Computed values

With PBEsol, we obtain for neutral antisite Sn on the Te sublattice in SnSrSeTe (space group Pmm2) (32-atom supercell) (remark: doubtful: the moment doesn't fit the electron count, so bands are partly filled on this k-mesh) a net spin moment of the cell of 1 μB and a largest spin moment on one atom of 0.368 μB.

With r2SCAN, we obtain for Au substituting for Ni (site 2 of 2) in Ni3V2O8 (space group Cmce) (1 in 6) a net spin moment of the cell of 11 μB and a largest spin moment on one atom of 1.652 μB.

With r2SCAN, we obtain for a Fe atom occupying an Ir lattice site in half-Heusler IrZrAs (space group F-43m) (1-in-8 replacement) a net spin moment of the cell of 1 μB and a largest spin moment on one atom of 1.386 μB.

With r2SCAN, we obtain for a neutral Hg monovacancy in HgCd2Se3 (space group P21) (24-atom supercell) (remark: doubtful: the moment doesn't fit the electron count, so bands are partly filled on this k-mesh) a net spin moment of the cell of 0.562 μB and a largest spin moment on one atom of 0.108 μB.

Calculations on a Zr atom occupying a Sc lattice site (next to 6 Cl) in NiSc7Cl12 (space group R-3) (1-in-14 replacement) with SOGGA11 yield a net spin moment of the cell of 3 μB and a largest spin moment on one atom of 1.063 μB.

With HLE17, we obtain for a neutral P monovacancy in Al4P2AsSb (space group Amm2) (48-atom supercell) (remark: doubtful) a net spin moment of the cell of 1.027 μB.

With PBEsol, we obtain for Si substituting for Al (site 1 of 4) in NiCu5Al4 (space group P3m1) (25% Si) (remark: doubtful) a net spin moment of the cell of 0.231 μB and a largest spin moment on one atom of 0.219 μB.

Calculations on Ga substituting for Pt in CrPtPd6 (space group P4/mmm) (1 in 4) with r2SCAN+SOC (remark: doubtful) yield a net spin moment of the cell of 10.74 μB.

With AM05, we obtain for a neutral Cl vacancy (6-fold site) in Cs3CdCl5 (space group I4/mcm) (36-atom cell) a net spin moment of the cell of 1 μB and a largest spin moment on one atom of 0.582 μB.

With r2SCAN+rVV10, we obtain for a Pb atom occupying a Ga lattice site in rhombohedral GaLaO3 (space group R-3c) (1-in-8 replacement) a net spin moment of the cell of 1 μB and a largest spin moment on one atom of 0.209 μB.

Calculations on a Zn atom occupying a Mo lattice site in MoO3-II (Zn doping level: 25%) with r2SCAN+rVV10 yield a net spin moment of the cell of 4 μB and a largest spin moment on one atom of 1.591 μB.

Calculations on a neutral Cl monovacancy (1-fold site) in TaCl3Br (space group Immm) (30-atom supercell) with vdW-DF-C09 yield a net spin moment of the cell of 0.992 μB and a largest spin moment on one atom of 0.393 μB.

Calculations on a N atom occupying an O lattice site in PuCs2O2Cl4 (space group C2/m) (N doping level: 12.5%) with HSE06 yield a net spin moment of the cell of 7 μB and a largest spin moment on one atom of 2.262 μB.

With HSE06+D3(BJ), we obtain for a P atom occupying a S lattice site in PtTiSTe3 (space group P3m1) (1-in-4 replacement) a net spin moment of the cell of 0.001 μB and a largest spin moment on one atom of 0.001 μB.

With r2SCAN, we obtain for a W atom occupying a Ti lattice site in cubic TiSrO3 (1-in-8 replacement) (remark: doubtful: the moment doesn't fit the electron count, so bands are partly filled on this k-mesh) a net spin moment of the cell of 1.33 μB and a largest spin moment on one atom of 0.237 μB.

With PBEsol+U, we obtain for a neutral Cr-on-Pd antisite in a sheet of CrPd2O6 (27-atom cell) a net spin moment of the cell of 8 μB and a largest spin moment on one atom of 2.479 μB.